Computed values

formula, space group, case, method, volume [Å³/atom]
In2Al2PAs3, No. 35, -, mBEEF, 24.8
Nb7Ni, No. 166, under uniaxial strain of +0.5% in the [11-20] direction, GFN1-xTB (tight binding), 18.7